Simulation summary

unimolecular rate theory on CCSD(T)//PBE0-D3(BJ) predicts that gaseous SiH2F2 (p = 10 Pa, p(N2) = 100 Pa) (remark: the same calculation in ωB97M-V missed its lab check on main-group rates) has a log10 of the summed rate of all one-step unimolecular decomposition pathways in s⁻¹ at 100 °C of -36.5, a log10 of the summed rate of all one-step unimolecular decomposition pathways in s⁻¹ at 200 °C of -25.9, a log10 of the summed rate of all one-step unimolecular decomposition pathways in s⁻¹ at 300 °C of -19.1 and a log10 of the summed rate of all one-step unimolecular decomposition pathways in s⁻¹ at 400 °C of -14.3.

unimolecular rate theory on CCSD(T)//PBE0-D3(BJ) predicts that gaseous Al(C2H5)2F (p = 10 Pa, p(N2) = 100 Pa) (remark: the same calculation in ωB97M-V missed its lab check on main-group rates) has a log10 of the summed rate of all one-step unimolecular decomposition pathways in s⁻¹ at 100 °C of -8.4, a log10 of the summed rate of all one-step unimolecular decomposition pathways in s⁻¹ at 200 °C of -4.0, a log10 of the summed rate of all one-step unimolecular decomposition pathways in s⁻¹ at 300 °C of -1.0, a log10 of the summed rate of all one-step unimolecular decomposition pathways in s⁻¹ at 400 °C of 1.1 and a T(k_tot = 0.01 s⁻¹) for one-step unimolecular decomposition of 260 °C.

unimolecular rate theory on r2SCAN-D4//PBE0-D3(BJ) predicts that gaseous Co(iPr-amd)2 (10 Pa in 100 Pa of N2, iPr-amd: N,N'-diisopropylacetamidinate) (remark: the same calculation in ωB97M-V missed its lab check on main-group rates) has a log10 of the summed rate of all one-step unimolecular decomposition pathways in s⁻¹ at 100 °C of -13.0, a log10 of the summed rate of all one-step unimolecular decomposition pathways in s⁻¹ at 200 °C of -5.7, a log10 of the summed rate of all one-step unimolecular decomposition pathways in s⁻¹ at 300 °C of -0.9, a log10 of the summed rate of all one-step unimolecular decomposition pathways in s⁻¹ at 400 °C of 1.3 and a T(k_tot = 0.01 s⁻¹) for one-step unimolecular decomposition of 275 °C.

unimolecular rate theory on CCSD(T)//PBE0-D3(BJ) predicts that gaseous Al(CH3CH(CH2)CH3)2F (p = 10 Pa, p(N2) = 100 Pa) (remark: the same calculation in ωB97M-V missed its lab check on main-group rates) has a log10 of the summed rate of all one-step unimolecular decomposition pathways in s⁻¹ at 100 °C of -4.8, a log10 of the summed rate of all one-step unimolecular decomposition pathways in s⁻¹ at 200 °C of -1.0, a log10 of the summed rate of all one-step unimolecular decomposition pathways in s⁻¹ at 300 °C of 1.4, a log10 of the summed rate of all one-step unimolecular decomposition pathways in s⁻¹ at 400 °C of 3.2 and a T(k_tot = 0.01 s⁻¹) for one-step unimolecular decomposition of 170 °C.

unimolecular rate theory on ωB97M-V//PBE0-D3(BJ) predicts that gaseous SiH2I2 (10 Pa in 100 Pa of N2) (remark: this method missed its lab check on main-group rates) has a log10 of the summed rate of all one-step unimolecular decomposition pathways in s⁻¹ at 100 °C of -20.1, a log10 of the summed rate of all one-step unimolecular decomposition pathways in s⁻¹ at 200 °C of -13.2, a log10 of the summed rate of all one-step unimolecular decomposition pathways in s⁻¹ at 300 °C of -8.7, a log10 of the summed rate of all one-step unimolecular decomposition pathways in s⁻¹ at 400 °C of -5.7 and a T(k_tot = 0.01 s⁻¹) for one-step unimolecular decomposition of 585 °C.

unimolecular rate theory on PBE0-D3(BJ) predicts that gaseous Zn(C2H5)F (10 Pa in 100 Pa of N2) (remark: the same calculation in ωB97M-V missed its lab check on main-group rates) has a log10 of the summed rate of all one-step unimolecular decomposition pathways in s⁻¹ at 100 °C of -19.3, a log10 of the summed rate of all one-step unimolecular decomposition pathways in s⁻¹ at 200 °C of -12.3, a log10 of the summed rate of all one-step unimolecular decomposition pathways in s⁻¹ at 300 °C of -7.6, a log10 of the summed rate of all one-step unimolecular decomposition pathways in s⁻¹ at 400 °C of -4.3 and a T(k_tot = 0.01 s⁻¹) for one-step unimolecular decomposition of 495 °C.